Computed values

Cu2HgSiTe2Se2 (space group Fmm2) was studied in r2SCAN+rVV10, where its compression modulus equals 61 GPa.
Within r2SCAN+U+rVV10, CoAl3O6 (space group R3) is found to have a compression modulus of 263 GPa.
Within DFT (r2SCAN), YCu6O8Cl (space group Fm-3m) is found to have a compression modulus of 157 GPa.
TiTa (space group P4/nmm) was studied in DFT (PBEsol), where its compression modulus equals 149 GPa.